First-principles data

compound & symmetry & case & theory & result \\
\hline
Li7Mn4As6 & Pmm2 & - & r2SCAN & formation energy -0.60 eV/atom \\
HgCs$_{2}$SbCl$_{6}$ & Fm$\bar{3}$m, cubic & wavelength: 633, thickness: 10 & r2SCAN+rVV10, for the best-conducting or the mean polarisation & ħω_p of the lowest plasmon (most conductive polarisation or polarisation average) 1.08 eV; threshold energy for interband transitions to give ε″ = 1 (most conductive or averaged polarisation) 1.26 eV \\
Ti$_{3}$MgN$_{4}$ & R$\bar{3}$m, rhombohedral & - & r2SCAN & lowest plasma energy ħω_p over all polarisations 2.43 eV; intermediate-to-maximum principal plasma frequency ratio 1; total solar absorptance of a smooth, flat surface 47 %; daylight transmittance at a film thickness of 200 nm 2 %; −ε′/ε″ (555 nm) 0.00; R at 555 nm 17 % \\
ReW$_{3}$TaHf & R3m, rhombohedral & - & PBEsol & theoretical E$_{g}$ 0.00 eV \\
Ru$_{3}$LaC & Pm$\bar{3}$m, cubic & - & Meep, on r2SCAN+rVV10 & extinction ratio of the wire grid at 365 nm 28.4 dB; TM transmittance of the wire-grid polarizer at 365 nm 65 % \\
AlN & - & - & r2SCAN & lattice thermal conductivity along the most conductive direction at 300 K (BTE, r2SCAN) 349.49 W/(m·K) \\
Mg3P16Te3 & Pmn21 & - & r2SCAN+rVV10 & formation energy -0.23 eV/atom \\
ScSbS & P2$_{1}$/m, monoclinic & - & r2SCAN & formation energy -1.38 eV/atom \\
RaSr2PbTe4 & Cmmm & temperature: 600, doping: 21 & scattering in proportion to the density of states in r2SCAN with spin-orbit coupling & Seebeck coefficient α with DOS-proportional scattering at an n-type doping level of 10²¹ cm⁻³ and 600 K -20 uV/K; p-type Seebeck coefficient S (p = 10²¹ cm⁻³, T = 600 K, τ⁻¹ ∝ DOS) 119 uV/K \\
HfV2O6 & C2/m & - & Boltzmann equation in r2SCAN+U & proportion of κ$_{lat}$ due to intermode phonon tunnelling at 300 K (Boltzmann transport, r²SCAN+U) 4.88 %; average phonon linewidth-to-frequency ratio at 300 K from the Boltzmann transport equation with r2SCAN+U 2.28 % \\
InNi$_{3}$Y$_{3}$Sb$_{2}$ & Imm2, orthorhombic & - & r2SCAN & bulk modulus K 91 GPa \\
SnBi$_{2}$AgTlSe$_{2}$S$_{3}$ & R3m, rhombohedral & carriers: holes, per-atom: 0.05 & r2SCAN & r2SCAN T$_{c}$ for p-type doping of 0.05 holes per atom 33.4 K; anisotropic T$_{c}$ at a doping of 0.05 holes per atom (r2SCAN) 28.1 K; e-ph coupling parameter for 0.05 doped holes per atom using the r²SCAN functional 7.86; r2SCAN ω$_{ln}$ for hole doping of 0.05 per atom 5.5 meV \\
PbGa2O5 & P21/c & - & an optimally tuned hybrid (PBE-based) & tuned short-range Fock exchange fraction α 24.4 %; spread of the WF selected for tuning 0.97 Å² \\
MoFe$_{2}$O$_{6}$ & Pbcn, orthorhombic & - & r2SCAN+U & total magnetic moment per atom 0.00 μB/atom \\
Nb2CoB2 & P4/mbm & - & r2SCAN & total magnetic moment per atom 0.41 μB/atom \\
V$_{3}$TaO$_{10}$ & P1, triclinic & - & r2SCAN+U & shear modulus 69 GPa; modulus of elasticity 174 GPa \\